Calculated properties

formula & symmetry & system & method & remark & result \\
\hline
amorphous indium gallium oxide with an atomic In:Ga ratio of 1:2 & - & O atom (bonded to 1 In and 2 Ga; to 2 In and 2 Ga without the defect; 3.74 Å from the defect) at an O vacancy (charge 0; the missing O was bonded to 2 In and 1 Ga; nearest metals In at 1.8 Å, Ga at 1.8 Å, In at 2.5 Å, Ga at 3.6 Å and Ga at 3.6 Å) & r2SCAN & such values missed their lab check; a learned potential made the glass & ¹⁷O quadrupole coupling C_Q (eQV_zz/h) 3.46 MHz; EFG asymmetry parameter η 0.83 \\
OH-terminated α-cristobalite SiO2(101) with 4.9 OH nm⁻² as single silanols & - & reaction O-SnI3* + H2O → O-SnI2(OH)* + HI (co-reactant's ligand exchange; following O-H* + SnI4 → O-SnI3* + HI; the grafted Sn is bonded to one O of the surface), 1.63 nm² cell & transition-state theory on RPBE//r2SCAN+rVV10 & r2SCAN+rVV10 missed its lab check on barriers; the saddle may be that of another motion & log10(r/s⁻¹) per free site from the gas at 1 Torr and 100 °C -10.9; log10(r/s⁻¹) per free site from the gas at 1 Torr and 200 °C -8.5; log10(r/s⁻¹) per free site from the gas at 1 Torr and 300 °C -7.0; log10(r/s⁻¹) per free site from the gas at 1 Torr and 400 °C -5.9 \\
a shorted capacitor of wurtzite Zn0.67Mg0.33O (0001) between Ta(110) electrodes & - & 8 cation planes thick, ordered alloy with zigzag chains of the rarer cation, bcc Ta strained to fit the film, single domain & PBEsol with a finer k-mesh on r2SCAN+rVV10 geometries & the same calculation in HSE06 missed its lab check; an interface reacted; carriers spilled into the film in r2SCAN+rVV10, so barriers and fields reflect a pinned band edge, not the interface & φBn at the interface where P points from the electrode into the film -0.51 eV; electron SBH at the interface on the head side of the polarization vector -0.47 eV; Φp (P pointing away from the interface) 2.14 eV; hole injection barrier at the electrode to which the polarization points 2.09 eV \\
additional nickel atom in the amorphous TiSi2O6 matrix & - & charge +1, Fermi level at mid-gap, mean over cells' lowest sites & r2SCAN+rVV10 on r2SCAN geometries & not checked against measurements; a learned potential made the glass; the glass settled further in some cells & heat of solution relative to bulk Ni 0.56 eV; solution energy relative to a free Ni atom -4.29 eV \\
a shorted capacitor of wurtzite Zn0.67Mg0.33O (0001) between W-ended WN(0001) electrodes & - & 8 cation planes thick, ordered alloy with zigzag chains of the rarer cation, NiAs-type WN strained to fit the film, single domain, planes counted from the interface that the polarization points away from & r2SCAN+rVV10 & not checked against measurements; an interface reacted & local density of states at the Fermi energy in cation plane 7 0.018 per eV per cation; local density of states at the Fermi energy in cation plane 8 0.058 per eV per cation \\
gas-phase reaction MoO2(Me-amd)2 → MoO2(Me-amd) + Me-amd & - & Me-amd: N,N'-dimethylacetamidinato & a collision-limit estimate on CCSD(T)//PBE0-D3(BJ) & not checked against measurements; the program warned about an electronic state & log10 of an upper bound on the high-pressure rate constant in s⁻¹ at 200 °C -11.5; log10 of an upper bound on the high-pressure rate constant in s⁻¹ at 300 °C -5.9; log10 of an upper bound on the high-pressure rate constant in s⁻¹ at 400 °C -1.9 \\
bilayer of GaSe-type Ga2SSe (S-Ga-Ga-Se from the bottom) on GaSe-type Ga2SSe (Se-Ga-Ga-S from the bottom) with its upper layer shifted 5/12 of the cell's long diagonal from AbbA AbbA stacking & - & sites lettered from the bottom, anions in capitals, AbbA BccB is at 1/3 & r2SCAN+rVV10 & not checked against measurements & E − E(AbbA BccB) 8.65 meV per unit cell; interlayer distance between facing atomic planes 3.221 angstrom; ΔV (top vacuum − bottom vacuum) -1.9 mV \\
amorphous indium zinc oxide with an atomic In:Zn ratio of 5:1 & - & O atom (of a hydroxyl; neighbours In at 2.12 Å (which has 5 O), In at 2.21 Å (6 O); H at 0.993 Å; 0.99 Å from the defect) at interstitial H (charge +1; as a hydroxyl; nearest metals In at 2.6 Å, In at 2.7 Å, In at 2.8 Å, In at 2.9 Å and In at 3.1 Å), 1 eV broadening, energy scale calibrated to ZnO's measured peak & r2SCAN with a full core hole & such values missed their lab check; a learned potential made the glass & leading-edge position of the O K-edge XAS at σ_abs = 0.25 Mb 532.75 eV; centroid energy of the O K-edge absorption spectrum between 528 and 548 eV 539.06 eV; O K-edge XANES peak energy (peak 1 of 2) 534.5 eV; position of the 2nd of 2 oxygen K-edge absorption peaks 538.1 eV \\
bare rutile TiO2(110) & - & ordered monolayer of the carboxylic acid C12H24O3 (R-COOH → RCOO* + H*, R = 11-hydroxyundecyl, H* on a surface anion), 5.23 molecules per nm², 2 per cell & rev-vdW-DF2 & this kind of calculation missed its lab check; sensitive to the slab's thickness; such changes were mostly too negative; not every molecule is bonded to the surface; protons moved, so the layer isn't quite the equation's product & coating-induced work function change Δφ from the vacuum level shift under flat-band conditions -2.52 eV \\
H interstitial near the SiO2–Ge(001) interface & - & 4.2 Å into the Ge from interface 2, bonded to 2 Ge at charge +1, bonded to 1 Ge at charge -1 & HISS & one site in one model; its depth differs with its charge; the same calculation in HSE06 missed its lab check & effective U for charge state 0 0.07 eV \\
Ta(CH3)3Cl2 on Al-terminated Al3Ta(110) with 3.6 preadsorbed CH3CH(CH2)CH3 per nm² & - & 1.4 nm² cell & RPBE//rev-vdW-DF2 & the same calculation in rev-vdW-DF2 missed its lab check on clean surfaces & E_ads (negative if bound) 0.67 eV \\
tetragonal (P4mm) PbTiO3(001) sandwiched between RuO2-terminated SrRuO3(001) electrodes under short-circuit conditions & - & 17 cation planes thick, ending in PbO, cubic perovskite SrRuO3 strained to fit the film, abrupt single-domain model, with Ca in place of all the outermost cations at its top interface, polarized toward the top interface & TASK on r2SCAN+rVV10 geometries & the same calculation in HSE06 missed its lab check; sensitive to spin; a band edge is near the Fermi level in r2SCAN+rVV10, so carriers may spill into the film & φBn at the interface where P points from the electrode into the film 1.56 eV; electron SBH at the interface on the head side of the polarization vector 0.08 eV; Φp (P pointing away from the interface) 0.91 eV; hole injection barrier at the electrode to which the polarization points 2.39 eV \\
GaN with Si3N4 films on its polar faces & - & Ga atom (bonded to 3 N at 1.98 to 2.06 Å and 1 Ga at 2.61 Å; 1.8 Å from the defect's centre; 6.1 Å into the GaN from the interface at the Ga face (0001) of GaN) at an N vacancy (charge -1; 6.0 Å into the GaN from the interface at the N face (000-1) of GaN) in a stack & PBEsol ΔSCF on HSE06 geometries & atoms' shifts narrowly missed their lab check; one small model of the interface & Ga 2p core-level shift relative to the same atom in the defect-free structure -0.86 eV; initial-state part of the defect-induced Ga 2p BE shift (same atom, with vs. without the defect) -0.33 eV; screening part of the defect-induced Ga 2p core-level shift (same atom, with vs. without the defect) -0.53 eV \\
(0001) surface of AlN, three quarters of its topmost aluminum atoms capped by OH and the remainder by H2O, following adsorption of 6.0 HCl per square nanometer & - & removal of one surface atom as NH3(g), 1.00 nm² cell & RPBE//r2SCAN+rVV10 & not checked against measurements; a rebuilt layer, which a real surface needn't reach; an upper bound; the polar slab has an unscreened field; the starting surface has a lower form & removal energy at the easiest site found, with any ligands taken from the surface 0.04 eV \\
bare Ta(110) & - & C atom (bonded to 3 H and N; one of 4 alike) of intact adsorbed SiMe2(NMe2)2, coverage 0.81 per nm² & PBEsol ΔSCF on r2SCAN+rVV10 geometries & not checked against measurements; at best metastable, as a reacted form is lower & work-function-corrected C 1s BE shift (adsorbate-free surface Φ added) relative to C bonded to 3 H and N in gas-phase Me2Si(NMe2)2 -0.17 eV \\
hafnium carbide & Fm-3m, No. 225 & diffusion of interstitial Fe & PBEsol on r2SCAN geometries & not checked against measurements & migration energy for three-dimensional diffusion 0.99 eV; dissolution energy of Fe at the rate-limiting saddle point (reference: bulk iron) 7.12 eV \\
initially bare wurtzite ZnO(10-10) with 1.5 × 10¹⁴ O cm⁻² each replaced by 2 Br & - & reaction O(surface) + Br2(g) → 2 Br(surface) + 1/2 O2(g), 1.34 nm² cell & rev-vdW-DF2//r2SCAN+rVV10 & not checked against measurements; a rebuilt layer, which a real surface needn't reach & mean differential reaction energy over the range from zero to this coverage -1.09 eV \\
CuAu-type In0.5Ga0.5As & - & Rh substituting for Ga, net spin 1 μB at charge +1 and 2 μB at charge 0 & HISS & the spin is unsure; from an extrapolated curve; such barriers missed their lab check, and real ones can be far lower & ΔEb for electron capture, q = +1 (classical, from potential energy curves along the configuration coordinate) 0.48 eV; Marcus activation energy for electron capture by the defect in charge state +1 0.53 eV; classical hole capture barrier at charge 0 from the configuration coordinate diagram 0.00 eV; Marcus hole-capture barrier, q = 0 0.00 eV \\
the reaction SiH3SiH* → SiH3* + SiH* on Mo/Si-terminated tetragonal MoSi2(110) & - & - & r2SCAN+rVV10//rev-vdW-DF2 & the same calculation in rev-vdW-DF2 missed its lab check & reaction barrier measured from the adsorbed reactant 0.64 eV \\
bare Cu(110) & - & ordered monolayer of the phosphonic acid C18H39O3P (R-PO(OH)2 → RPO3H* + ½ H2, R = octadecyl), 3.72 molecules per nm², 1 per cell & optB88-vdW on rev-vdW-DF2 geometries & not checked against measurements; noisy by about 0.05 eV & work function of the surface without the monolayer 4.76 eV \\
H-covered 3C-SiC(001)(2×1) & - & reaction H* + H* → H2(g) (recombinative desorption) at the two atoms of one dimer (Si-H and Si-H), 1.52 nm² cell & rev-vdW-DF2//r2SCAN+rVV10 & not checked against measurements; other bonds change too & energy of reaction to the separated products 2.83 eV; reaction energy, final state = products on the surface before desorption 2.80 eV; energy required to desorb the gaseous product 0.03 eV \\
amorphous gallium zinc oxide with an atomic Ga:Zn ratio of 5:1 & - & Ga atom (bonded to 4 O at 1.83 to 1.89 Å), defect-free, quenched sample 6 & HSE06 on r2SCAN geometries & such values missed their lab check; a learned potential made the glass & ⁷¹Ga quadrupole coupling C_Q (eQV_zz/h) 28.0 MHz \\
amorphous In-Ga oxide (In:Ga = 1:5) & - & Ga atom (bonded to 4 O at 1.80 to 1.86 Å), defect-free, quenched sample 4 & HSE06 on r2SCAN geometries & such values missed their lab check; a learned potential made the glass & ⁷¹Ga quadrupole coupling C_Q (eQV_zz/h) -21.1 MHz \\
initially bare monoclinic HfO2(-111), then modified (O replaced by S: 3.1 per nm²) & - & recoil ejection of S from the surface, kick along the outward normal to the S atom, which has 2 S-Hf bonds to the surface and is outermost, 1.31 nm² cell at 0 K, one trajectory after a recoil of 7.964 eV & r2SCAN molecular dynamics & - & outward normal displacement of S at t = 95.75 fs 3.52 angstrom \\
silicon carbodiimide nitride & Aea2, No. 41 & Be substituting for Si & DD-RSH-CAM & - & no-phonon line energy for electron trapping by the defect in charge state -1 4.73 eV; lattice reorganization energy λ (e⁻ capture, initial q = -1) 0.83 eV; mean phonon energy Eph for capture of an electron by the -1 charge state 115 meV; Huang–Rhys factor S (lower bound, electron capture, q = -1) 7.2; classical ΔEb for nonradiative electron capture at charge -1 4.62 eV; peak photon energy emitted if electron capture by the -1 charge state is radiative 3.91 eV \\
single W adatom on a pseudomorphic Ag overlayer two atomic layers thick on W(110) & - & - & PBEsol & the same calculation in r2SCAN+rVV10 missed its lab check on metal adatoms; the adatom is metastable, as it's lower once it enters or rearranges the surface; the added element's arrangement is assumed & E_ads (vs. isolated atom, negative = bound) -3.066 eV \\
SiH2CH3 adsorbed on Br-precovered (7.4 nm⁻²) Si-terminated Mo3Si(110) & - & 1.35 nm² cell & rev-vdW-DF2 & - & smallest bond length between Si of the adsorbate and Mo of the surface 2.49 angstrom; shortest Si_ads–Si_surf distance 2.60 angstrom; smallest bond length between H of the adsorbate and Mo of the surface 1.77 angstrom; C–H bond distance in the adsorbate 1.10 angstrom; C–Si bond distance in the adsorbate 1.86 angstrom; Si–H bond distance in the adsorbate 1.74 angstrom \\
amorphous In-Ga-Zn oxide (In:Ga:Zn = 3:1:2) & - & Ga atom (bonded to 5 O; 2.49 Å from the defect) at an O vacancy with one H 2.8 Å away (charge -1; as H on metal; the missing O was bonded to 2 In, 1 Ga and 1 Zn; the metals nearest to the vacant site are In at 1.5 Å, In at 2.1 Å, Zn at 2.2 Å, Ga at 2.2 Å and Ga at 3.4 Å) & LAK on r2SCAN geometries & such values missed their lab check; a learned potential made the glass; metals trap two of the electrons, and in HSE06 such forms are almost never as stable as charge +1 & ⁷¹Ga quadrupole coupling C_Q (eQV_zz/h) -23.8 MHz \\
rutile SnO2 & P42/mnm & Ga on Sn's site, net spin 1 μB at charge 0 and 0 μB at charge -1 & HISS & such values missed their lab check & full width at half maximum of the emission band at 0 K for electron capture at charge 0 0.55 eV \\
SiH3SiH2 adsorbed on Si-terminated TaSi2(10-12) precovered with 7.9 Br per nm² & - & 1.53 nm² cell & RPBE//rev-vdW-DF2 & the same calculation in rev-vdW-DF2 missed its lab check on clean surfaces; the surface itself rearranges; an adsorbed state may be short-lived; the layer has a lower arrangement that the search missed; may include a further rebuilding of the surface & formation energy w.r.t. SiH4(g) + H2(g) 1.71 eV \\
clean Ir(111) surface & - & band of the C-H stretch of CH3 bonded to O (the highest in wavenumber of 3 such; one mode per cell) at the reacting site before the step OMe* + H* → MeOH (earlier: MeOH dissociates at a bond to H), 1.0 nm² cell & r2SCAN+rVV10 & such values missed their lab check in r2SCAN+rVV10 & harmonic vibrational frequency 3031 cm^-1; Morse-corrected vibrational frequency 2879 cm^-1; harmonic frequency with H replaced by D 2238 cm^-1 \\
S_Al defect in the topmost plane of the Al-terminated (100) surface of NiAl & - & - & BEEF-vdW on rescaled rev-vdW-DF2 geometries & the same calculation in rev-vdW-DF2 missed its lab check on pure metals; metastable, as the impurity lies over 1 eV lower away from the site & segregation energy E_seg with respect to the same type of site at a depth of 5.7 Å (negative if this site is favoured) -2.45 eV \\